1. Fe2Co3Ge (P-3m1): r2SCAN meta-GGA max. atomic moment 3.16 μ_B, magnetisation μ0M 1.83 T, abs(P(EF)) 39 %, energy of the lowest non-ferromagnetic order relative to the ferromagnetic state 106 meV per magnetic atom
2. La4SbTe7 (P-4m2): r2SCAN+rVV10 modulus of elasticity in shear 31 GPa, elastic modulus (E) 79 GPa
3. ThZnAsN (P4/nmm), temperature: 300, grain: 20: Boltzmann equation in r2SCAN lattice thermal conductivity (κxx + κyy + κzz)/3 at 300 K (r2SCAN, BTE) 7.97 W m-1 K-1, lattice contribution to the thermal conductivity along the least conducting axis at 300 K, calculated by solving the BTE with the r²SCAN functional 2.27 W m-1 K-1, ratio of maximum to minimum directional lattice thermal conductivity at 300 K from the Boltzmann transport equation with the r2SCAN functional 4.77, average phonon broadening relative to mode frequency at 300 K from the BTE with the r2SCAN functional 1.60 %, wave-like tunneling fraction of the lattice thermal conductivity at 300 K from the Boltzmann transport equation with r2SCAN 1.00 %, average lattice thermal conductivity at 300 K for a grain size of 20 nm (r2SCAN) 3.73 W m-1 K-1
4. Ba1 Zn1 (Pm-3m): r2SCAN meta-GGA superconducting gap variation over the Fermi surface (r2SCAN) 31 %, ξ0 (clean limit, r2SCAN) 504 nm, intrinsic London penetration depth calculated with r²SCAN 50 nm, λep⟨(ħω)²⟩ with the r²SCAN functional 43 meV², α²F-weighted log-average phonon energy from r2SCAN 7.9 meV
5. L12-ordered CoPd3: phonons alone in PBEsol, with the spins held in order, at 300 K mean free path of conduction electrons at 300 K limited by lattice vibrations alone 42.5 nm, phonon-limited electrical resistivity at 300 K 4.04 μΩ·cm
6. pyrochlore gadolinium hafnate: HSE06, on the structure from r2SCAN, of the electrons alone, at long wavelengths refractive index anisotropy (Δn) 0.000, index of refraction (n) 2.014
7. strontium orthogermanate (P-3m1): r2SCAN meta-GGA magnetic moment per atom 0.0 Bohr magnetons per atom
8. ilmenite-type ZnTiO3 (R-3): r2SCAN meta-GGA density 5.20 g/cm^3, decomposition energy ΔEd (compound minus competing phases) 9 meV atom⁻¹, cohesive energy per atom 5.59 eV/atom [expt.: density = 5.16 g/cm³]